Relaxed structures from a DFT study of the reaction Al(CH3)3(g) → Al(CH3)2* + CH3* (dissociative adsorption; Al(CH3)2 goes to the Ge rest atom and CH3 to the Ge adatom) at an adatom and the nearest rest atom (bare Ge and bare Ge) on clean Ge(111)-2×2 with adatoms

They can include metastable forms and reference structures, such as a clean host or a free molecule. Learned potentials proposed many of the starting structures, and made any amorphous part.

A slab (AlC3Ge99H21), relaxed in r2SCAN+rVV10 with the first 36 atoms held:
124
Lattice="13.8573 0 0 6.9286 12.0007 0 0 0 30" pbc="T T F"
H 0 0 6
H 6.929 0 6
H 3.464 2 6
H 10.393 2 6
H 6.929 4 6
H 13.857 4 6
H 3.464 6 6
H 10.393 6 6
H 6.929 8.001 6
H 13.857 8.001 6
H 10.393 10.001 6
H 17.322 10.001 6
Ge 0 0 7.54
Ge 6.929 0 7.54
Ge 3.464 2 7.54
Ge 10.393 2 7.54
Ge 6.929 4 7.54
Ge 13.857 4 7.54
Ge 3.464 6 7.54
Ge 10.393 6 7.54
Ge 6.929 8.001 7.54
Ge 13.857 8.001 7.54
Ge 10.393 10.001 7.54
Ge 17.322 10.001 7.54
Ge 2.309 0 8.357
Ge 9.238 0 8.357
Ge 5.774 2 8.357
Ge 12.703 2 8.357
Ge 2.309 4 8.357
Ge 9.238 4 8.357
Ge 5.774 6 8.357
Ge 12.703 6 8.357
Ge 9.238 8.001 8.357
Ge 16.167 8.001 8.357
Ge 5.774 10.001 8.357
Ge 12.703 10.001 8.357
Ge 2.305 0.008 10.808
Ge 5.774 2 10.761
Ge 12.711 2.001 10.808
Ge 2.305 3.994 10.808
Ge 9.234 4.009 10.808
Ge 5.782 6.001 10.808
Ge 12.702 6.001 10.759
Ge 9.234 7.994 10.808
Ge 16.162 8.009 10.807
Ge 5.774 10.001 10.758
Ge 12.711 10.001 10.808
Ge 16.163 11.994 10.808
Ge 4.631 0.02 11.596
Ge 8.061 2 11.596
Ge 4.631 3.98 11.596
Ge 11.56 4.021 11.595
Ge 14.988 6.001 11.595
Ge 4.631 8.021 11.595
Ge 11.56 7.979 11.595
Ge 8.06 10 11.595
Ge 18.489 11.98 11.595
Ge 1.155 2 11.668
Ge 8.084 6 11.668
Ge 15.012 10 11.668
Ge 4.657 0.069 14.048
Ge 8.003 2.002 14.048
Ge 4.659 3.932 14.047
Ge 11.59 4.075 14.045
Ge 14.925 6.003 14.046
Ge 11.59 7.925 14.045
Ge 18.517 8.076 14.045
Ge 7.996 10.001 14.045
Ge 18.52 11.927 14.045
Ge 15.008 2.002 14.143
Ge 8.085 6.006 14.143
Ge 15.013 9.999 14.143
Ge 10.399 1.998 14.478
Ge 17.319 6.004 14.478
Ge 10.389 9.993 14.478
Ge 0.004 0.006 15.002
Ge 3.455 2 14.993
Ge 6.933 4.009 14.992
Ge 13.861 3.996 15.003
Ge 10.386 5.999 15.003
Ge 6.93 7.995 15.002
Ge 13.86 8.008 15.003
Ge 17.315 10.002 15.002
Ge 13.861 11.993 14.993
Ge 10.396 2.019 16.864
Ge 17.31 6.024 16.864
Ge 10.385 10.011 16.864
Ge 6.871 0.105 17.493
Ge 3.577 2.01 17.493
Ge 6.866 3.909 17.492
Ge 13.772 4.153 17.507
Ge 10.561 6.009 17.506
Ge 13.766 7.862 17.506
Ge 6.842 8.153 17.505
Ge 17.489 10.012 17.505
Ge 20.697 11.861 17.504
Ge 9.308 0.106 18.035
Ge 12.6 2.006 18.027
Ge 9.303 3.913 18.044
Ge 16.216 4.118 18.039
Ge 5.651 6.018 18.036
Ge 16.212 7.925 18.031
Ge 9.288 8.095 18.025
Ge 12.58 9.996 18.04
Ge 9.283 11.902 18.041
Ge 5.773 2.005 18.588
Ge 12.702 6.005 18.764
Ge 19.63 10.005 18.763
Ge 10.386 2.002 19.477
Ge 3.468 6.003 19.477
Ge 10.39 10.011 19.477
H 3.751 0.374 21.238
H 8.196 1.073 21.227
Al 5.773 2.005 21.247
H 5.371 4.572 21.245
H 8.227 2.849 21.279
H 3.817 3.71 21.272
H 12.202 11.459 21.263
C 4.764 0.346 21.652
C 7.713 1.958 21.654
C 4.841 3.707 21.658
H 4.664 0.211 22.735
H 7.88 1.922 22.737
H 4.777 3.858 22.742

A slab (AlC3Ge99H21), relaxed in r2SCAN+rVV10 with the first 36 atoms held:
124
Lattice="13.8573 0 0 6.9286 12.0007 0 0 0 30" pbc="T T F"
H 0 0 6
H 6.929 0 6
H 3.464 2 6
H 10.393 2 6
H 6.929 4 6
H 13.857 4 6
H 3.464 6 6
H 10.393 6 6
H 6.929 8.001 6
H 13.857 8.001 6
H 10.393 10.001 6
H 17.322 10.001 6
Ge 0 0 7.54
Ge 6.929 0 7.54
Ge 3.464 2 7.54
Ge 10.393 2 7.54
Ge 6.929 4 7.54
Ge 13.857 4 7.54
Ge 3.464 6 7.54
Ge 10.393 6 7.54
Ge 6.929 8.001 7.54
Ge 13.857 8.001 7.54
Ge 10.393 10.001 7.54
Ge 17.322 10.001 7.54
Ge 2.309 0 8.357
Ge 9.238 0 8.357
Ge 5.774 2 8.357
Ge 12.703 2 8.357
Ge 2.309 4 8.357
Ge 9.238 4 8.357
Ge 5.774 6 8.357
Ge 12.703 6 8.357
Ge 9.238 8.001 8.357
Ge 16.167 8.001 8.357
Ge 5.774 10.001 8.357
Ge 12.703 10.001 8.357
Ge 2.305 0.009 10.807
Ge 5.775 2 10.76
Ge 12.71 2.001 10.807
Ge 2.307 3.993 10.808
Ge 9.233 4.009 10.808
Ge 5.783 6.001 10.807
Ge 12.703 5.999 10.76
Ge 9.234 7.993 10.807
Ge 16.162 8.009 10.807
Ge 5.774 10.001 10.76
Ge 12.71 10 10.808
Ge 16.163 11.995 10.807
Ge 4.631 0.019 11.595
Ge 8.062 2 11.597
Ge 4.633 3.98 11.597
Ge 11.559 4.019 11.597
Ge 14.99 5.999 11.596
Ge 4.631 8.019 11.595
Ge 11.559 7.978 11.597
Ge 8.061 10 11.594
Ge 18.488 11.981 11.596
Ge 1.154 2.001 11.667
Ge 8.084 6 11.671
Ge 15.012 10.002 11.667
Ge 4.66 0.072 14.046
Ge 8 2.001 14.048
Ge 4.664 3.926 14.048
Ge 11.587 4.071 14.049
Ge 14.927 6.001 14.046
Ge 11.589 7.924 14.049
Ge 4.661 8.073 14.044
Ge 7.998 10 14.043
Ge 18.519 11.927 14.046
Ge 15.009 2.003 14.141
Ge 8.083 6.002 14.148
Ge 15.011 10.005 14.141
Ge 10.394 1.995 14.487
Ge 3.466 5.997 14.475
Ge 10.392 9.996 14.476
Ge 0.006 0.006 14.996
Ge 3.454 1.999 14.995
Ge 6.936 4.006 15.006
Ge 13.859 3.995 15.004
Ge 10.385 5.996 15.008
Ge 6.931 7.996 15.004
Ge 13.863 8.01 14.996
Ge 17.314 9.999 14.996
Ge 13.86 11.996 15.003
Ge 10.379 2.038 16.879
Ge 17.309 6.02 16.865
Ge 10.391 10.025 16.866
Ge 6.832 0.159 17.507
Ge 3.621 2.015 17.492
Ge 6.837 3.866 17.509
Ge 13.772 4.165 17.508
Ge 10.558 6.015 17.512
Ge 13.77 7.874 17.493
Ge 6.842 8.155 17.505
Ge 17.488 10.007 17.495
Ge 20.7 11.861 17.495
Ge 9.282 0.091 18.006
Ge 12.607 2.01 18.011
Ge 16.217 4.104 18.027
Ge 5.664 6.011 18.02
Ge 16.214 7.921 18.03
Ge 9.288 8.105 18.02
Ge 12.592 10.011 18.03
Ge 9.287 11.923 18.029
Ge 9.286 3.923 18.066
Ge 5.753 2.012 18.757
Ge 12.706 6.028 18.757
Ge 19.627 10.011 18.759
Ge 10.449 1.901 19.473
Ge 3.468 6.008 19.46
Ge 10.386 10.004 19.46
H 7.409 5.386 20.374
H 8.944 6.274 20.384
C 8.355 5.517 20.908
H 7.513 1.952 21.177
H 11.86 4.488 21.17
Al 9.329 3.836 21.26
C 8.252 2.309 21.899
C 11.189 4.022 21.896
H 8.103 5.938 21.891
H 8.837 1.447 22.231
H 11.651 3.089 22.225
H 7.683 2.665 22.769
H 11.161 4.691 22.767

A slab (AlC3Ge99H21), relaxed in r2SCAN+rVV10 with the first 36 atoms held:
124
Lattice="13.8573 0 0 6.9286 12.0007 0 0 0 30" pbc="T T F"
H 0 0 6
H 6.929 0 6
H 3.464 2 6
H 10.393 2 6
H 6.929 4 6
H 13.857 4 6
H 3.464 6 6
H 10.393 6 6
H 6.929 8.001 6
H 13.857 8.001 6
H 10.393 10.001 6
H 17.322 10.001 6
Ge 0 0 7.54
Ge 6.929 0 7.54
Ge 3.464 2 7.54
Ge 10.393 2 7.54
Ge 6.929 4 7.54
Ge 13.857 4 7.54
Ge 3.464 6 7.54
Ge 10.393 6 7.54
Ge 6.929 8.001 7.54
Ge 13.857 8.001 7.54
Ge 10.393 10.001 7.54
Ge 17.322 10.001 7.54
Ge 2.309 0 8.357
Ge 9.238 0 8.357
Ge 5.774 2 8.357
Ge 12.703 2 8.357
Ge 2.309 4 8.357
Ge 9.238 4 8.357
Ge 5.774 6 8.357
Ge 12.703 6 8.357
Ge 9.238 8.001 8.357
Ge 16.167 8.001 8.357
Ge 5.774 10.001 8.357
Ge 12.703 10.001 8.357
Ge 2.307 0.011 10.809
Ge 9.236 -0.001 10.807
Ge 5.788 2.003 10.764
Ge 12.704 2.004 10.805
Ge 9.24 4.003 10.811
Ge 16.162 3.994 10.806
Ge 5.785 6.001 10.799
Ge 12.694 5.988 10.766
Ge 9.232 7.993 10.801
Ge 16.157 8 10.809
Ge 12.711 10.003 10.801
Ge 19.618 10.02 10.766
Ge 4.638 0.024 11.593
Ge 11.549 0.001 11.626
Ge 8.071 1.999 11.621
Ge 4.632 3.981 11.587
Ge 11.559 4.009 11.628
Ge 14.981 5.991 11.607
Ge 4.632 8.017 11.575
Ge 11.561 7.984 11.58
Ge 8.058 9.999 11.577
Ge 15.004 2.004 11.658
Ge 8.085 5.997 11.656
Ge 15.014 10.003 11.651
Ge 4.671 0.065 14.049
Ge 4.665 3.937 14.037
Ge 11.592 7.93 14.026
Ge 4.666 8.065 14.017
Ge 7.996 9.995 14.021
Ge 8.04 2.003 14.074
Ge 14.987 2.005 14.127
Ge 11.577 4.046 14.083
Ge 8.089 6.005 14.123
Ge 14.914 5.979 14.068
Ge 15.021 9.993 14.117
Ge 18.496 11.971 14.08
Ge 17.318 6 14.468
Ge 10.389 9.993 14.458
Ge 10.389 2.012 14.709
Ge 3.439 2.003 14.938
Ge 17.327 9.987 14.949
Ge 6.935 4.012 14.977
Ge 10.392 6.015 14.973
Ge 6.931 7.99 14.978
Ge 13.862 8.012 14.979
Ge 6.936 11.993 14.966
Ge 13.885 11.986 14.985
Ge 13.846 3.977 15.06
Ge 17.252 6.034 16.864
Ge 10.377 10.058 16.853
Ge 10.321 2.149 17.109
Ge 3.486 2.033 17.42
Ge 10.527 6.06 17.448
Ge 17.503 9.988 17.419
Ge 20.682 11.855 17.442
Ge 6.946 0.016 17.483
Ge 6.922 4.038 17.464
Ge 13.753 7.861 17.477
Ge 6.83 8.172 17.479
Ge 13.718 4.106 17.589
Ge 5.609 6.058 18.026
Ge 16.189 7.949 18.003
Ge 9.276 8.13 17.984
Ge 12.557 9.981 18.041
Ge 9.253 11.917 18.026
Ge 9.375 0.031 18.103
Ge 16.179 4.143 18.062
Ge 12.586 1.915 18.159
Ge 5.778 2.019 18.234
Ge 9.266 4.096 18.29
Ge 12.654 6.043 18.733
Ge 19.612 10.021 18.716
Ge 17.31 6.057 19.473
Ge 10.353 9.995 19.461
Ge 10.625 1.466 19.752
C 5.644 1.874 20.189
H 5.022 1.008 20.42
H 6.633 1.737 20.622
H 5.187 2.771 20.608
Al 9.703 3.664 20.798
H 12.251 4.205 21.115
H 7.186 4.044 21.36
C 11.315 4.418 21.633
H 11.247 5.504 21.746
C 8.072 3.707 21.9
H 7.822 2.756 22.377
H 11.39 3.991 22.641
H 8.255 4.425 22.707

A slab (AlC3Ge99H21), relaxed in r2SCAN+rVV10 with the first 36 atoms held:
124
Lattice="13.8573 0 0 6.9286 12.0007 0 0 0 30" pbc="T T F"
H 0 0 6
H 6.929 0 6
H 3.464 2 6
H 10.393 2 6
H 6.929 4 6
H 13.857 4 6
H 3.464 6 6
H 10.393 6 6
H 6.929 8.001 6
H 13.857 8.001 6
H 10.393 10.001 6
H 17.322 10.001 6
Ge 0 0 7.54
Ge 6.929 0 7.54
Ge 3.464 2 7.54
Ge 10.393 2 7.54
Ge 6.929 4 7.54
Ge 13.857 4 7.54
Ge 3.464 6 7.54
Ge 10.393 6 7.54
Ge 6.929 8.001 7.54
Ge 13.857 8.001 7.54
Ge 10.393 10.001 7.54
Ge 17.322 10.001 7.54
Ge 2.309 0 8.357
Ge 9.238 0 8.357
Ge 5.774 2 8.357
Ge 12.703 2 8.357
Ge 2.309 4 8.357
Ge 9.238 4 8.357
Ge 5.774 6 8.357
Ge 12.703 6 8.357
Ge 9.238 8.001 8.357
Ge 16.167 8.001 8.357
Ge 5.774 10.001 8.357
Ge 12.703 10.001 8.357
Ge 2.307 0.011 10.809
Ge 9.236 -0.001 10.807
Ge 5.788 2.003 10.764
Ge 12.703 2.003 10.804
Ge 2.304 3.993 10.806
Ge 9.24 4.003 10.811
Ge 5.784 6.001 10.8
Ge 12.694 5.987 10.766
Ge 9.232 7.992 10.802
Ge 16.157 8 10.809
Ge 12.711 10.002 10.801
Ge 19.618 10.02 10.767
Ge 4.638 0.023 11.594
Ge 11.549 0 11.626
Ge 8.07 1.999 11.62
Ge 4.632 3.981 11.587
Ge 11.559 4.009 11.627
Ge 14.981 5.991 11.607
Ge 4.632 8.017 11.575
Ge 11.561 7.983 11.58
Ge 8.058 9.998 11.578
Ge 15.003 2.003 11.657
Ge 8.084 5.997 11.656
Ge 15.014 10.002 11.651
Ge 4.671 0.065 14.049
Ge 4.665 3.935 14.037
Ge 11.592 7.928 14.025
Ge 4.665 8.066 14.018
Ge 7.997 9.994 14.023
Ge 8.04 2.002 14.074
Ge 14.987 2.004 14.126
Ge 11.577 4.046 14.082
Ge 8.088 6.004 14.124
Ge 14.916 5.978 14.068
Ge 15.021 9.992 14.117
Ge 18.495 11.97 14.079
Ge 3.463 6 14.47
Ge 10.391 9.992 14.459
Ge 10.389 2.012 14.706
Ge 3.438 2.002 14.937
Ge 6.934 4.011 14.978
Ge 10.391 6.013 14.972
Ge 6.931 7.989 14.979
Ge 13.862 8.011 14.979
Ge 17.326 9.988 14.951
Ge 6.935 11.993 14.967
Ge 13.885 11.985 14.985
Ge 13.845 3.976 15.057
Ge 17.247 6.033 16.866
Ge 10.371 10.057 16.854
Ge 10.32 2.144 17.104
Ge 3.483 2.033 17.418
Ge 10.525 6.059 17.448
Ge 17.5 9.988 17.422
Ge 20.679 11.854 17.444
Ge 6.945 0.015 17.483
Ge 6.92 4.035 17.466
Ge 13.75 7.86 17.476
Ge 6.827 8.17 17.481
Ge 13.716 4.104 17.585
Ge 5.606 6.056 18.028
Ge 16.186 7.949 18.005
Ge 9.273 8.128 17.986
Ge 12.554 9.981 18.04
Ge 9.25 11.917 18.027
Ge 9.374 0.034 18.107
Ge 16.175 4.141 18.063
Ge 12.582 1.915 18.157
Ge 5.774 2.016 18.234
Ge 9.266 4.091 18.287
Ge 12.654 6.04 18.731
Ge 19.61 10.02 18.717
Ge 17.305 6.056 19.472
Ge 10.351 9.994 19.46
Ge 10.625 1.474 19.756
C 5.63 1.87 20.188
H 5.003 1.006 20.415
H 6.616 1.728 20.627
H 5.174 2.767 20.606
Al 9.699 3.671 20.799
H 12.243 4.214 21.154
H 7.175 4.029 21.34
C 11.294 4.458 21.634
H 11.229 5.549 21.683
C 8.06 3.7 21.888
H 7.818 2.743 22.356
H 11.336 4.09 22.666
H 8.227 4.416 22.7

A slab (AlC3Ge99H21), relaxed in r2SCAN+rVV10 with the first 36 atoms held:
124
Lattice="13.8573 0 0 6.9286 12.0007 0 0 0 30" pbc="T T F"
H 0 0 6
H 6.929 0 6
H 3.464 2 6
H 10.393 2 6
H 6.929 4 6
H 13.857 4 6
H 3.464 6 6
H 10.393 6 6
H 6.929 8.001 6
H 13.857 8.001 6
H 10.393 10.001 6
H 17.322 10.001 6
Ge 0 0 7.54
Ge 6.929 0 7.54
Ge 3.464 2 7.54
Ge 10.393 2 7.54
Ge 6.929 4 7.54
Ge 13.857 4 7.54
Ge 3.464 6 7.54
Ge 10.393 6 7.54
Ge 6.929 8.001 7.54
Ge 13.857 8.001 7.54
Ge 10.393 10.001 7.54
Ge 17.322 10.001 7.54
Ge 2.309 0 8.357
Ge 9.238 0 8.357
Ge 5.774 2 8.357
Ge 12.703 2 8.357
Ge 2.309 4 8.357
Ge 9.238 4 8.357
Ge 5.774 6 8.357
Ge 12.703 6 8.357
Ge 9.238 8.001 8.357
Ge 16.167 8.001 8.357
Ge 5.774 10.001 8.357
Ge 12.703 10.001 8.357
Ge 2.307 0.011 10.809
Ge 9.236 -0.001 10.806
Ge 5.79 2.003 10.765
Ge 12.703 2.003 10.805
Ge 2.304 3.994 10.806
Ge 9.24 4.002 10.811
Ge 5.785 6 10.799
Ge 12.694 5.986 10.767
Ge 9.233 7.992 10.8
Ge 16.156 8 10.809
Ge 12.711 10.002 10.801
Ge 19.617 10.02 10.767
Ge 4.638 0.023 11.593
Ge 11.548 0.001 11.627
Ge 8.072 1.998 11.623
Ge 4.632 3.981 11.585
Ge 11.558 4.008 11.631
Ge 14.981 5.991 11.608
Ge 4.632 8.016 11.573
Ge 11.561 7.983 11.581
Ge 8.059 9.998 11.575
Ge 15.004 2.004 11.657
Ge 8.085 5.997 11.655
Ge 15.013 10.003 11.651
Ge 4.672 0.065 14.049
Ge 4.665 3.934 14.034
Ge 11.592 7.927 14.026
Ge 4.666 8.062 14.015
Ge 7.998 9.992 14.018
Ge 8.042 2.002 14.078
Ge 14.987 2.006 14.125
Ge 11.576 4.044 14.087
Ge 8.089 6.004 14.121
Ge 14.915 5.978 14.069
Ge 15.02 9.994 14.116
Ge 18.496 11.97 14.08
Ge 3.462 5.997 14.469
Ge 10.391 9.992 14.457
Ge 10.391 2.01 14.721
Ge 3.439 2.002 14.936
Ge 17.327 9.984 14.944
Ge 6.935 4.013 14.974
Ge 10.391 6.013 14.976
Ge 6.931 7.989 14.977
Ge 13.862 8.012 14.978
Ge 6.939 11.99 14.958
Ge 13.885 11.986 14.989
Ge 13.845 3.976 15.062
Ge 17.244 6.036 16.863
Ge 10.376 10.059 16.852
Ge 10.314 2.16 17.123
Ge 3.483 2.035 17.417
Ge 17.5 9.983 17.411
Ge 20.684 11.852 17.43
Ge 6.943 0.019 17.49
Ge 6.915 4.044 17.459
Ge 10.517 6.059 17.454
Ge 13.749 7.862 17.474
Ge 6.828 8.175 17.477
Ge 13.719 4.107 17.592
Ge 5.604 6.063 18.02
Ge 16.184 7.95 18.001
Ge 9.273 8.132 17.985
Ge 12.554 9.982 18.043
Ge 9.252 11.917 18.022
Ge 9.375 0.025 18.097
Ge 16.178 4.143 18.066
Ge 12.594 1.91 18.15
Ge 5.775 2.026 18.234
Ge 9.25 4.102 18.305
Ge 12.651 6.044 18.73
Ge 19.608 10.026 18.71
Ge 17.308 6.062 19.47
Ge 10.346 9.995 19.458
Ge 10.65 1.434 19.744
C 5.631 1.908 20.19
H 4.973 1.072 20.432
H 6.612 1.739 20.629
H 5.209 2.829 20.594
Al 9.725 3.621 20.802
H 12.271 4.21 21.101
H 7.243 4.02 21.489
C 11.33 4.409 21.615
H 11.24 5.493 21.726
C 8.132 3.592 21.956
H 7.862 2.599 22.323
H 11.405 3.986 22.624
H 8.366 4.202 22.835
